First-principles data

## rocksalt ScSe, dilute Al dopant
r2SCAN results
remark: it replaces Se
ΔH_soln (at solute saturation): 0.28 eV
solute misfit volume: 5.5 Å³ per solute atom